Mo self-diffusion along the coincidence interface of Mo(110) with N-terminated TiN(111), 14:13 lattice match, 0.8° rotation, strains of 0.2% and -2.7% in TiN
functional: RPBE
remark: the same calculation in r2SCAN missed its lab check; an idealized interface; may depend on the cell's width
formation energy of the Mo vacancy: 1.19 eV
formation energy of the Mo self-interstitial: 3.32 eV